Q: What does HISS give for the (110) facet of Ti₄AuIn₃ (No. 123) (4.2 Å film)?
A: The DOS near EF (about ±0.2 eV) is 0.564 states/eV per atom.

Q: What does r²SCAN give for Zn substituting for Co in Co2P2O7 (C2/m) (1 in 6)?
A: The calculated largest gap near EF is 1.697 eV and the calculated energy gap between occupied and unoccupied states is 1.697 eV.

Q: What does GGA-PBEsol give for Co incorporated on the Bi sublattice (Co_Bi) in tetragonal scheelite BiVO₄ (No. 88) (1 in 4)?
A: The energy of substitution is 3.66 eV.

Task: estimate the r²SCAN result for a neutral O interstitial in LaCuO3 (Imma) (40-atom cell).
Answer: largest displacement of a host atom 0.394 Å

Task: estimate the HISS result for LuCo2Ge2 (I4/mmm).
Answer: calculated E_gap 0.00 eV

Task: estimate the GGA-PBEsol result for HfZr₂TiN₂ (No. 38).
Answer: incompressibility 197 GPa

Task: estimate the r²SCAN result for a (100)-oriented slab of Y₂GaSi₂ (about 8 Å thick (on the ordered crystal's own axes), with Lu for the outermost Y).
Answer: DOS near EF (about ±0.2 eV) 0.427 states/eV per atom

Task: estimate the r²SCAN result for the (110) surface of Zr3RhN (Cmcm) (6.2 Å film).
Answer: E_vac − EF 3.00 eV

Task: estimate the OFR2 result for MgSn₂Sb₂ (No. 36) (remark: doubtful).
Answer: DOS near EF (about ±0.2 eV) 0.169 states/eV per atom

Task: estimate the r²SCAN result for the (010) facet of La₂RuFeSi₄ (No. 38) (10.5 Å film) (remark: doubtful).
Answer: E_surf 1.50 J/m2

Q: What does BEEF-vdW give for P substituting for N in Ca2CoNiN2 (P42/mnm) (1 in 8) (remark: doubtful: it includes the strain energy of another functional's geometry)?
A: The energy of substitution is 1.39 eV.

Q: What does HSE give for F incorporated on the C sublattice (FC) (site 3 of 5) in HfZr₃MoC₅ (No. 160) (1 in 15)?
A: The energy of substitution is -3.39 eV.

Task: estimate the r2SCAN+rVV10 result for Hf substituting for Fe in Fe3Ge (Pm-3m) (1 in 24).
Answer: DOS near EF (about ±0.4 eV) 0.450 states/eV per atom, spin polarization ratio near the Fermi energy -9.07 %, net spin magnetization integrated over the cell 58.79 μB and largest on-site spin moment 2.791 μB

Q: What does DFT-LDA give for chalcopyrite AgInTe₂?
A: The Voigt–Reuss–Hill shear modulus is 15.04 GPa, the Young's modulus E in the Hill approximation is 41.18 GPa, the single-crystal elastic constant C11 is 64.67 GPa, the single-crystal elastic constant C12 is 47.39 GPa, the single-crystal elastic constant C13 is 46.20 GPa and the single-crystal elastic constant C33 is 64.45 GPa.

Task: estimate the HSE result for a (110)-oriented slab of Zr₂Al₃ (about 9 Å thick ({210} on the underlying cubic axes)).
Answer: DOS near EF (about ±0.2 eV) 0.498 states/eV per atom

Task: estimate the EV93 result for the (100) surface of Ni4GeSi (Pmn21) (3.7 Å film).
Answer: calculated E_gap 0.00 eV

Task: estimate the r²SCAN result for Nb substituting for Ta in TaW2Mo (P4/mmm) (1 in 8).
Answer: lattice constant a 3.189 Å, lattice parameter c 6.401 Å, ⟨d⟩ from the doped site to its 8 NNs 2.785 Å and ΔV/V (per-atom volumes) 0.016 %

Q: What does r²SCAN give for a neutral Hf vacancy in HfZr2NbN4 (I-4m2) (32-atom cell) (remark: doubtful)?
A: The DOS near EF (about ±0.4 eV) is 0.308 states/eV per atom.

Q: What does PET-OMat-S (machine-learned potential) give for Li₂MgCd₃Sc₂Te₈ (No. 5)?
A: The incompressibility is 28 GPa.

Q: What does r²SCAN give for Ni incorporated on the Al sublattice (NiAl) in Ag₇Al (No. 123) (1 in 4)?
A: The DOS near EF (about ±0.4 eV) is 0.336 states/eV per atom.

Q: What does r²SCAN give for the (110) facet of Y₅PtTe₄ (No. 139) (8.9 Å film)?
A: The E_surf is 0.54 J/m2.

Task: estimate the r²SCAN result for the (100) facet of TaCo₄Ga₃ (No. 139) (8.2 Å film).
Answer: average nearest-neighbor distance 2.468 Å, film thickness t from the outermost nuclear positions 6.436 Å and shortest nearest-neighbor distance 2.411 Å

Task: estimate the r²SCAN result for Mn₂Au₄Pd₃ (No. 12) (remark: not the ground state).
Answer: net magnetization 1.01 Bohr magnetons per atom

Q: What does HISS give for TlInF₃ (No. 139)?
A: The calculated E_gap is 4.21 eV.